short-circuited NbN(111)/Ga₀.₆₇Sc₀.₃₃N(0001)/NbN(111) capacitor with a wurtzite film and N-terminated electrodes, monodomain ordered-alloy ferroelectric (zigzag minority-cation chains) 8 cation layers thick, B1 NbN constrained to its in-plane lattice, abrupt interfaces by r2SCAN+rVV10 (remark: this method missed its lab check; the electrode is strained by up to 6.2%; an electrode reconstructed; includes any change in the interface's bonding) → electron barrier with polarization pointing away from the electrode minus that with it pointing toward the electrode 0.53 eV, n-type Schottky barrier shift for P away from the electrode relative to P toward it, rescaled to a thick ferroelectric layer 0.54 eV, effective screening length 0.021 Å
amorphous Ga2O3, O atom (bonded to 3 Ga at 1.84 to 2.01 Å), defect-free, quenched sample 2 by LAK on r2SCAN geometries (remark: such values missed their lab check; a learned potential made the glass; the sign means little, as η is near 1) → ¹⁷O quadrupolar coupling constant C_Q 4.57 MHz
4H-SiC, rhodium replacing carbon, 4H phase, carbon k position, q = +1, 1×10²⁶ defects/m³, orientation-averaged, no scattering by free electrons or holes by HSE06 (partly with r2SCAN force constants) + T-matrix and Boltzmann transport (remark: the same calculation in r2SCAN missed its lab check on dopants that give free carriers; the defect's scattering is probably a little low; from a small supercell, whose images affect the defect strongly) → κL (300 K, defect IFC perturbation only) 233 W/m-K
amorphous WO3 with 4.1 OH per nm² (a model of tungsten's native oxide), reaction O-H* + Hf(NEtMe)4 → O-Hf(NEtMe)3* + HNEtMe (Hf(NEtMe)4 = tetrakis(ethylmethylamido)hafnium), 1.46 nm² cell, gas at 10 Pa by transition-state theory on r2SCAN+rVV10 (remark: this method missed its lab check on sticking probabilities; an upper limit; no saddle was found; one patch of a glass that a learned potential made) → log10 of the reaction probability per impingement at T = 250 °C 0.0